Calculations on a sheet of SnPtSe4 with GGA-PBEsol yield an ionization potential of 5.45 eV.